r²SCAN predicts that a (201)-oriented surface of Li3PS4 (lithium tetrathiophosphate) (Pna2_1) has a surface energy per unit area of 0.3 J/m2.

r²SCAN gives a (11-20)-oriented surface of VSe (vanadium(II) selenide) (P6_3/mmc) a surface energy per unit area of 1.1 J/m2.